Computed values

Pd4As (P-421c)
functional: DFT-HSE06
computed electronic band gap: 0.00 eV

In4GaB2As7 (Imm2), neutral In vacancy (site 1 of 2), 28-atom cell, from the pure elements
functional: PET-MAD-S 1.6+D3(BJ) (machine-learned potential)
formation energy: 2.91 eV

La2FeZnO6 (R-3), neutral Fe-on-La antisite, 40-atom cell
functional: DFT-r2SCAN
remark: doubtful: the cells may differ in a second way, such as a distortion that only some of them made, so their differences needn't come from the stated change
D(E) averaged from about 0.4 eV below to about 0.4 eV above EF: 0.117 states/eV per atom
spin polarisation of the electronic states near the Fermi level: 87.01 %

Y2AuAg3 (P4mm), Sr substituting for Y (next to 6 Ag and 4 Au), 1 in 8
functional: OFR2
remark: doubtful: it includes the strain energy of another functional's geometry
ΔE_sub: 0.99 eV

CuBiSF2(110) surface (Cmcm), 7.3 Å film
functional: DFT-r2SCAN
electron affinity (EA): 3.34 eV

LaSc2Al3, (110) film, about 12 Å thick (on the ordered crystal's own axes), with In for the outermost Al
functional: SCAN+rVV10
D(E) averaged from about 0.2 eV below to about 0.2 eV above EF: 0.664 states/eV per atom

Sr11LuO24 (Amm2)
functional: vdW-DF-cx
computed maximum gap around the Fermi energy: 1.839 eV
computed occupied-unoccupied gap: 0.816 eV

Sr5Ca(010) surface (Pmmn), 12.5 Å film
functional: DFT-r2SCAN
mean nearest-neighbour (NN) spacing: 4.084 Å
extent of the slab's atomic coordinates along the surface normal: 10.32 Å
shortest interatomic distance: 4.050 Å